clean W(110), surface W atom (bonded to 10 W, and to C of the adsorbate; 0.1 Å above the adsorbate-free surface's top heavy atom) beside intact adsorbed 1,3-dimethylimidazol-2-ylidene, θ = 0.88 nm⁻² | PBEsol ΔSCF on r2SCAN+rVV10 geometries (remark: its lab check passed, but had no case like this) | core-level W 4f7/2 binding energy (from the Fermi level, calibrated to one measured line) 31.18 eV | core-level W 4f7/2 binding-energy shift (relative to the substrate's own line) -0.21 eV